DFT results

Formula	Space group	System	Method	Remark	Result
alpha-quartz silicon(IV) oxide	-	C(Si)–P(Si) pair, charge 0, spin 1/2, about C1 symmetry, nucleus: O with 2 Si at 1.60 Å, 2.89 Å from the atom with the most spin	HSE	this charge is never the stable one	principal component of A(¹⁷O) with the smallest absolute value -17.8 MHz; intermediate-magnitude principal value of the ¹⁷O hyperfine tensor -17.8 MHz; ¹⁷O HFC principal value Aii (greatest in magnitude) -26.0 MHz; core correction A1c to the ¹⁷O Fermi-contact hyperfine coupling 1.55 MHz
Si-N cleavage reaction in silicon nitride wet etching by aqueous OH⁻ (model cluster Si(OH)3-NH2)	-	3 additional explicit H₂O, etchant at 1 mol L⁻¹, associative reaction path	LC-ωPBE-D3(BJ)/SMD//B3LYP-D4	this method missed its lab check; ωB97M-V's Si-N barriers are far below those from measured etch rates	free energy of activation ΔG_act (25 °C, max. rise from reactants or any prior minimum) 48.3 kJ mol⁻¹; log10 of the per-bond transition state theory rate in s⁻¹ at 25 °C in 1 M etchant 4.3
amorphous Al2O3 with 7.2 OH per nm²	-	reaction O-[C4H12NSi]* + MoOCl4 → O-MoOCl3* + [C4H12NSi]Cl at a full inhibitor layer of bis(dimethylamino)dimethylsilane (bound by SiMe2(NMe2)2 + H* → SiC4H12N* + C2H7N; 1.8 per nm²), less one molecule per cell,, 1.11 nm² cell, gas at 10 Pa	transition-state theory on rev-vdW-DF2//r2SCAN+rVV10	not checked against measurements; an unconfirmed saddle; one patch of a glass that a learned potential made; other bonds change too; the slab has a lower form; with estimated vibrations	log10(r_net / s⁻¹) per site at 250 °C, competing reactions neglected 2.7; log10(r_net / s⁻¹) per site at 400 °C, competing reactions neglected 1.8; log10(r_net / s⁻¹) per site at 550 °C, competing reactions neglected 1.3
the gas-phase oxidative addition Ru(dmbd)(CO)2 + H2 → RuH2(dmbd)(CO)2	-	dmbd: 2,3-dimethylbutadiene	r2SCAN-D4//ωB97X-D3(BJ)	the same calculation in ωB97M-V missed its lab check on transition metals' reaction enthalpies; a species has a lower, rearranged form; the path may end in a higher isomer of the product	reaction enthalpy ΔHr (298 K) -51.2 kJ mol⁻¹
Ge dangling bond (backed by three Si) with added H near the interface of SiO2 on relaxed Si0.75Ge0.25(001)	-	depth in Si0.75Ge0.25 = 0.6 Å, relative to interface 2	HSE	one site in one model; a lower structure may be missing; this method missed its lab check	binding energy of H relative to a free H atom (positive if bound), charge state 0 before and after binding 3.14 eV; hydrogen binding energy referenced to the free atom (Fermi energy at the Si0.75Ge0.25 valence-band maximum, positive if favourable) 3.14 eV; binding energy with respect to free atomic hydrogen for a mid-gap Fermi level in Si0.75Ge0.25 (positive means favourable) 3.14 eV; BE w.r.t. free H atom (positive = bound, EF at Si0.75Ge0.25 CB edge) 2.84 eV
*SiH2I → *SiH2 + *I on Mo3Si(110) (Si-terminated)	-	-	harmonic transition-state theory on rev-vdW-DF2	this method missed its lab check on barriers	log10 kf(200 °C) in s⁻¹ 10.8; log10 kf(300 °C) in s⁻¹ 11.1; log10 kf(400 °C) in s⁻¹ 11.4; lg(k_rev/s⁻¹) at 300 °C, site-normalised, unit coverages 7.6
titanium trialuminide	#139	(211) surface, outer planes as cut: Al/Al/Al/Ti at depths of 0.0/0.4/0.8/1.3 Å, axes: 3.8 × 3.8 × 8.6 Å	optB88-vdW//rev-vdW-DF2	not checked against measurements	E_vac − EF 4.4 eV
HfZrO4	P-1	Gd on Hf's site, an ordered alloy	r²SCAN	this charge state isn't settled	net atomic charge of Gd from Bader analysis, defect charge state +1 2.19 e
gas-phase dissociative ionization e⁻ + Hacnac → acnac + H⁺ + 2 e⁻	-	parent molecule: 4-methylamino-3-penten-2-one, acnac: the neutral radical of the 4-methylamino-3-penten-2-onato ligand	r2SCAN-D4//ωB97X-D3(BJ)	-	Eth (thermochemical, 0 K) 17.56 eV
cassiterite (tin(IV) oxide)	-	N(O)–H(i) pair, spin-1/2 center with charge +1, near-Cs symmetry	DD-PBE0 on HSE06 geometries	a lower, rearranged state exists	total spin population on the H atoms 0.00 electrons; total spin population on the N atoms 0.94 electrons; total spin population on the O atoms 0.08 electrons; total spin population on the Sn atoms -0.02 electrons
the reaction Al(CH3)Cl2* → Al(CH3)Cl* + Cl* on Mo(321)	-	-	rev-vdW-DF2	the saddle is mainly another motion than the bond's breaking; further bonds break past the saddle	d(Al–Cl) at the transition state for the bond being cleaved 2.54 Å; abs(ν_imag) at the TS, rigid slab 31 cm-1; net Bader charge of the adsorbate at the transition state -0.51 e; ΔE_ZPE‡ for the forward reaction 0.00 eV
HfF4 (100) surface	-	ligand transfer F* + SiCl2(CH3)2 → Cl* + SiFCl(CH3)2, which hands Cl to a top Hf atom (originally bonded to 6 F), surface area of 1.52 nm² per cell	RPBE//r2SCAN+rVV10	not checked against measurements	adsorption energy of the unreacted molecule (negative = exothermic) 0.36 eV; reaction energy from the separated reactants to the separated products -0.05 eV; final-state energy before desorption, relative to the separated reactants 0.35 eV; desorption energy of the gaseous reaction product -0.41 eV
bare TiSi2 (001) substrate (C54 phase)	-	surface Ti atom (bonded to 8 Si, and to S of the adsorbate; level with the adsorbate-free surface's top heavy atom) beside intact adsorbed BuSH, coverage 0.64 × 10¹⁴ cm⁻²	r2SCAN+rVV10	the thin slab distorts; the surface is metastable, as it has a lower form	distance from Ti to its nearest bonded Si neighbour 2.56 Å; maximum Ti–Si bond length 2.90 Å; bond length between surface Ti and adsorbate S 2.57 Å
V_O near the a-SiO2/a-InGaZnO4 interface, model 2	-	0.5 Å from interface 2 in a-SiO2, coordinated by 1 Si and 2 Zn	TASK	one site in one model; one charge is only metastable; includes a wider rearrangement of the stack; not converged with the cell's size; the same calculation in HSE06 missed its lab check	thermodynamic transition level ε(+2/+1) relative to the valence band maximum of amorphous InGaZnO4 2.55 eV
solute N at the asymmetric Σ75 (3 -4 0)/(2 -11 10) interface between two CsCl-type NiAl grains misoriented by 52.2°	-	lowest-energy structure located, 3.25 solutes per nm²	GGA-PBEsol	not checked against measurements; may depend on the cell's size	mean energy change per solute atom on segregation from its lowest-energy site in bulk NiAl (negative if trapped) -1.59 eV
indium gallium zinc oxide	#10	Se(O) center, q = 0 defect on the O lattice site whose nearest neighbours are 1 Ga (1.94 Å) and 3 In (2.21–2.23 Å), Ga/Zn row-ordered structure	r²SCAN	such values missed their lab check, which had only other elements	initial-state Ga 2p core-level shift ΔEB with respect to the perfect crystal for the atom at 2.3 Å from the defect centre 0.33 eV; initial-state In 3d core-level binding-energy shift relative to the perfect crystal, averaged over 3 atoms 2.5 Å from the defect center 0.16 eV
elemental ruthenium	-	Pd(Ru)–V(Ru) pair, ground-state configuration along the migration path	GGA-PBEsol	a rival form or path lies close; this method missed its lab check	lowest principal elastic dipole moment (positive sign: defect expands the lattice) -7.2 eV; middle principal value of the elastic dipole tensor Pij (positive = expands the crystal) -6.5 eV; maximum eigenvalue of the elastic dipole tensor Pij (positive = expansive) -5.7 eV
D019 ZrNi3	P63/mmc	r2SCAN structure	r²SCAN	-	Fermi velocity averaged over the Fermi surface 3.78 ×10⁵ m/s
wurtzite-structure ZnO	-	film orientation (0001), -3% biaxial strain, lowest unconstrained path located for switching 48 formula units	r2SCAN+rVV10	not checked against measurements	energy barrier to polarisation reversal, ΔEb 85.6 meV per formula unit
MgTlY	#189	r2SCAN-relaxed structure	LAK	-	product of bulk resistivity and electron mean free path for current along a, with constant mean free path 170 ×10⁻¹⁶ Ω m²; product of bulk resistivity and electron mean free path for current along c, with constant mean free path 58.8 ×10⁻¹⁶ Ω m²; product of bulk resistivity and electron mean free path ρ0λ (constant λ, conductivity averaged over directions) 104 ×10⁻¹⁶ Ω m²
amorphous phase of In-Ga-Zn-O with 1:2:1 cation stoichiometry	-	O atom (bonded to 1 In and 2 Ga; 3.83 Å from the defect) at an O vacancy holding one H (charge -1; as H on metal; the missing O was bonded to 2 In and 1 Ga; nearest metals Ga at 1.6 Å, In at 1.9 Å, In at 2.3 Å, In at 3.2 Å and Zn at 3.3 Å)	LAK on r2SCAN geometries	such values missed their lab check; a learned potential made the glass; metals trap two of the electrons, and in HSE06 such forms are almost never as stable as charge +1	oxygen-17 quadrupolar coupling C_Q 5.53 MHz
SiClF3* → SiClF2* + F* on the Si-terminated (10-11) surface of hexagonal MoSi2	-	-	RPBE//rev-vdW-DF2	-	transition-state energy relative to the gas-phase reactant 1.28 eV
β-trisilicon tetranitride	-	P(Si)–H(i) pair, spin magnetic moments of 1 and 0 μB in charge states -1 and -2, respectively	HSE06 + one-dimensional multiphonon theory	it has rearranged away from the named sites; one charge is never the lowest (negative U); from an extrapolated curve; other routes probably dominate; such values missed their lab check badly, and real capture can be far faster	hole capture cross section by direct multiphonon emission at 300 K for the defect in charge state -2 1.3e-24 cm²; hole capture cross section by direct multiphonon emission at 450 K for the defect in charge state -2 6.2e-24 cm²; Cp (300 K, direct multiphonon capture, defect charge q = -2 before capture) 1.5e-17 cm³/s; Ea of the hole-capture cross-section σp(T) around 300 K (initial charge state q = -2) 0.07 eV
GaAs	F-43m	Mg on Ga's site at the Ga core of the perfect 60° dislocation, Burgers vector 1/2⟨110⟩, line along ⟨110⟩, glide plane (111), core structure: glide set, with a 5/7 ring and a single period, one defect per 16.0 Å of line	r²SCAN	this method missed its lab check in Si; includes the potential of a charged line, which depends on the cell	dislocation binding energy for a Fermi level 0.16 eV above the valence band maximum, positive if attractive 0.68 eV; dislocation binding energy for a Fermi level 0.72 eV above the valence band maximum, positive if attractive 0.68 eV
the gas-phase dissociative ionization e⁻ + WF2Cl → WF2⁺ + Cl + 2 e⁻	-	-	B2GP-PLYP-D3(BJ)//ωB97X-D3(BJ)	not checked against measurements	Eth (thermochemical, 0 K) 12.50 eV
Al(111) bearing 0.9 terrace Cl per nm²	-	etch step *AlCl + *Cl → AlCl2(g) (the Al is an adatom, and takes Cl from the terrace), surface area of 1.10 nm² per cell	r2SCAN+rVV10	not checked against measurements	reaction energy to the adsorbed products, before desorption -0.35 eV
an isolated pair of neutral Sc and Fe atoms	-	lowest electronic state found, spin-unrestricted	scalar-relativistic r2SCAN	-	expectation value of the S² operator with the atoms 0.2 Å apart 3.77; expectation value of the S² operator with the atoms 0.25 Å apart 0.76; expectation value of the S² operator with the atoms 0.3 Å apart 0.77; expectation value of the S² operator with the atoms 0.35 Å apart 0.77; expectation value of the S² operator with the atoms 0.4 Å apart 3.75; expectation value of the S² operator with the atoms 0.45 Å apart 3.75
amorphous In-Ga-Zn oxide (In:Ga:Zn = 1:3:2)	-	Ga atom (bonded to 5 O; 2.85 Å from the defect) at an O vacancy holding one H (charge -1; as H on metal; the missing O was bonded to 3 Ga and 1 Zn; nearest metals Ga at 2.0 Å, Ga at 2.2 Å, Ga at 2.4 Å, Zn at 2.4 Å and Ga at 3.0 Å)	r²SCAN	such values missed their lab check; a learned potential made the glass; it may ionize in a larger cell; metals trap two of the electrons, and in HSE06 such forms are almost never as stable as charge +1; includes a lasting rearrangement of the glass; the sign means little, as η is near 1	⁷¹Ga C_Q 15.3 MHz; electric field gradient asymmetry parameter 0.90
gaseous Ge(vinyl)⁻	-	triplet, anion of: vinylgermanium	ωB97X-D3(BJ)	-	vibrational zero-point energy 1.091 eV; smallest harmonic wavenumber 250 cm-1; highest harmonic frequency ω_max 3158 cm-1
gas-phase dissociative ionization e⁻ + Si(NMe2)3(OEt) → Si(NMe2)2(OEt)⁺ + NMe2 + 2 e⁻	-	-	PBE0-D3(BJ)//ωB97X-D3(BJ)	not checked against measurements	Eth (thermochemical, 0 K) 9.36 eV
epitaxial Rh strained to the in-plane lattice of Pd(110)	-	1 ML	r2SCAN+rVV10	the slab's magnetism may be an artefact	E_vac − EF 4.54 eV; shortest distance between the first layer and substrate Pd atoms 2.62 Å; Bader partial charge per atom in the first layer 0.08 e; abs(ms) per atom in the topmost layer, Hirshfeld partitioning 1.57 μB; top-layer d-band center, εd − EF -1.76 eV
SrPd2Sb2	P4/nmm	r2SCAN structure	GGA-PBEsol	-	product of bulk resistivity and electron mean free path for current along a, with constant mean free path 14.7 ×10⁻¹⁶ Ω m²; product of bulk resistivity and electron mean free path for current along c, with constant mean free path 40.4 ×10⁻¹⁶ Ω m²; product of bulk resistivity and electron mean free path ρ0λ (constant λ, conductivity averaged over directions) 18.7 ×10⁻¹⁶ Ω m²